crystal & symmetry & system & measured & functional & remark & result \\
\hline
Pb$_2$HfSnO$_6$ & P4/mmm & - & - & r2SCAN+rVV10 & doubtful & directionally averaged hole effective mass (harmonic mean) 1.596 m_e \\
NaInTe$_2$ & I4/mcm & under an applied pressure of 0.5 GPa & - & DFT-PBEsol & - & directionally averaged hole effective mass (harmonic mean) 0.446 m_e \\
lithium bismuthate & R$\bar{3}$ & - & - & SCAN & - & directionally averaged hole effective mass (harmonic mean) 3.457 m_e \\
boron arsenide & F$\bar{4}$3m & same cell size and shape as BP & - & WC & - & directionally averaged hole effective mass (harmonic mean) 0.231 m_e \\
BaPbO$_2$ & P4/mmm & - & - & PBEsol+D3(BJ) & - & directionally averaged hole effective mass (harmonic mean) 0.137 m_e \\
Cs$_2$Ge$_2$Cl$_3$Br$_3$ & Cm & +1.5% shear deformation between [001] and [010] & - & DFT (LDA) & doubtful: the gap is so narrow that the bands may be inverted & directionally averaged hole effective mass (harmonic mean) 0.029 m_e \\
ordered CdSe$_{0.25}$S$_{0.25}$Te$_{0.5}$ & #6 & - & - & LAK & - & directionally averaged hole effective mass (harmonic mean) 0.286 m_e \\
LaScBr$_4$Cl$_2$ & Pm & uniaxially strained by -1.5% along [001] & - & SCAN & doubtful: the cell may not be fully relaxed & directionally averaged hole effective mass (harmonic mean) 2.170 m_e \\
rutile TiO2 & P42/mnm & +3.6% shear strain between [110] and [001] & unstrained TiO2 (anatase, I41/amd): hole mass 0.8 m_e (298 K) & WC & - & directionally averaged hole effective mass (harmonic mean) 3.120 m_e \\
KBaZrNbO$_6$ & F$\bar{4}$3m & same cell size and shape as KBaTiNbO$_6$ & - & DFT (r2SCAN) & doubtful & directionally averaged hole effective mass (harmonic mean) 1.336 m_e \\
cubic CsGeBr3 & Pm-3m & - & - & DFT (r2SCAN) & - & directionally averaged hole effective mass (harmonic mean) 0.068 m_e \\
CuGaW$_2$O$_8$ & P2 & - & - & DFT-PBE & doubtful & directionally averaged hole effective mass (harmonic mean) 3.302 m_e \\
InSbSe3 & R3m & +1.5% biaxial strain in the (0001) plane, other dimensions held & - & mBJ & - & directionally averaged hole effective mass (harmonic mean) 0.702 m_e \\
Mg2Zn3O5 & Cm & +2.4% biaxial strain in the (001) plane, other dimensions held & - & DFT (r2SCAN) & doubtful & directionally averaged hole effective mass (harmonic mean) 0.874 m_e \\
IGZO & R3m & (0001)-plane biaxial strain: -0.75% & - & DFT-PBE & doubtful & directionally averaged hole effective mass (harmonic mean) 1.008 m_e \\
rock-salt lithium chloride & Fm$\bar{3}$m & under an applied pressure of 6 GPa & - & DFT (LDA) & - & directionally averaged hole effective mass (harmonic mean) 1.066 m_e \\
ZnSnO$_2$ & P4mm & - & - & r2SCAN+D3(BJ) & - & directionally averaged hole effective mass (harmonic mean) 0.997 m_e \\
Pb$_9$TiO$_{11}$ & P4 & (001)-plane biaxial strain: -1.5% & - & PBE+D3(BJ) & - & directionally averaged hole effective mass (harmonic mean) 1.669 m_e; strain energy per atom 2.231 meV atom⁻¹; mean in-plane normal stress in the tension-positive convention -1.434 GPa \\
LiLa$_4$AuO$_8$ & Cmmm & uniaxially strained by +3% along [001] & - & DFT-PBEsol & - & directionally averaged hole effective mass (harmonic mean) 4.106 m_e; strain energy per atom 9.454 meV atom⁻¹; uniaxial normal stress (compression negative) 7.034 GPa \\
GaAl2N3 & Cmc21 & +1.5% shear strain between [010] and [100] & - & DFT-PBEsol & - & directionally averaged hole effective mass (harmonic mean) 0.689 m_e; strain energy per atom 0.886 meV atom⁻¹; τ 1.754 GPa \\
calcium cyanamide & R$\bar{3}$m & +3% shear deformation between [0001] and [1$\bar{1}$00] & - & GLLB-SC & - & directionally averaged hole effective mass (harmonic mean) 1.134 m_e \\
MgGeO$_2$ & P4/nmm & - & - & rev-vdW-DF2 & doubtful & directionally averaged hole effective mass (harmonic mean) 1.365 m_e \\
CdZnSn2O6 & R3 & R3 order with 54% unlike pairs & - & DFT-PBE & - & directionally averaged hole effective mass (harmonic mean) 1.276 m_e \\
ordered Mg$_{0.6}$Zn$_{0.4}$O & R$\bar{3}$m & under an applied pressure of 8 GPa & - & DFT-PBEsol & - & directionally averaged hole effective mass (harmonic mean) 1.137 m_e \\
rubidium fluorosulfite & P2$_1$/m & - & - & mBJ & doubtful & directionally averaged hole effective mass (harmonic mean) 6.438 m_e \\
WSTe & R3m & - & - & vdW-DF-cx & - & directionally averaged hole effective mass (harmonic mean) 0.811 m_e \\
Pb$_5$CdTe$_6$ & C2/m & - & - & WC & doubtful: the gap is so narrow that the bands may be inverted & directionally averaged hole effective mass (harmonic mean) 0.191 m_e \\
LiLaTi$_2$O$_6$ & I$\bar{4}$2m & under an applied pressure of 6 GPa & - & mBJ & - & directionally averaged hole effective mass (harmonic mean) 2.870 m_e \\
Sc$_3$V$_3$N$_8$ & P$\bar{6}$ & - & - & DFT-PBE & - & directionally averaged hole effective mass (harmonic mean) 1.260 m_e \\
Pb$_3$HfZrTiO$_9$ & P3m1 & - & - & DFT-PBEsol & - & directionally averaged hole effective mass (harmonic mean) 0.679 m_e \\
AgCuBr$_2$ & P3m1 & - & - & DFT (r2SCAN) & - & directionally averaged hole effective mass (harmonic mean) 0.764 m_e \\
ordered W$_{0.5}$Mo$_{0.5}$O$_3$ & Pm & - & - & rVV10 & doubtful & directionally averaged hole effective mass (harmonic mean) 1.779 m_e \\